Simulation summary

crystal, space group, method, remark, net magnetic moment μ [μ_B/atom]
Be2GeSiN4, No. 7, r²SCAN+rVV10, -, 0.00
chalcopyrite ZnSnP2, No. 122, HSE06+D3, -, 0.00
Sb4Te3, No. 166, optB86b-vdW, -, 0.00
Ba4In2Te2S5, P4/mbm, r²SCAN+rVV10, -, 0.00
ZnWN2, P63mc, r²SCANh, -, 0.00
MgRu4Si3, P4/mmm, r2SCAN meta-GGA, -, 0.00
K2SrCdSb2, Pmc21, r2SCAN meta-GGA, -, 0.00
TaMn2Pd9, No. 139, r2SCAN meta-GGA, -, 0.00
CaAg2(CO3)2, No. 2, optB86b-vdW, -, 0.00
Rh2As, No. 225, r2SCAN meta-GGA, -, 0.00
Cr5Se8, No. 12, r2SCAN meta-GGA, -, 1.08
LaFeSi, No. 129, revTPSS, -, 0.00
LaMg5Ga2, No. 71, r2SCAN meta-GGA, -, 0.00
Mn5C2, C2/c, r²SCAN+rVV10, -, 0.18
Cr4SiSe8, No. 216, r²SCAN+U, -, 0.00
Ba2SbBr, R-3m, r²SCAN+rVV10, -, 0.00
NbO(PO4), No. 9, r2SCAN meta-GGA, -, 0.00
AgSe2, No. 205, r²SCAN+rVV10, -, 0.00
Ge3Te4, No. 160, rev-vdW-DF2, -, 0.00
NdBr2Cl, No. 6, r²SCAN+rVV10, 4f moments left out, 0.00
Ca3AsN, Pnma, r²SCAN+rVV10, -, 0.00
Gd4Te7, Pban, r2SCAN meta-GGA, the magnetic order is undecided, 0.00
Al2SiSe, I-42d, HSE06+D3, -, 0.00
PbCu2CdTe3S, Cm, r²SCAN+rVV10, -, 0.00
Ti4NiBi2, No. 140, r²SCAN+rVV10, -, 0.00
Tm3MgRh4, No. 166, r2SCAN meta-GGA, 4f moments left out, 0.00
In2BiSb, I-42d, rev-vdW-DF2, -, 0.00
Mo9NiSi6, No. 8, r²SCAN+rVV10, -, 0.00
AgBSe2, No. 122, r²SCANh, -, 0.00
1T-ZrS2, P-3m1, r²SCAN+rVV10, -, 0.00
Sb2Br9, No. 164, r²SCAN+rVV10, -, 0.00
Y3AsSe2, No. 12, r2SCAN meta-GGA, -, 0.00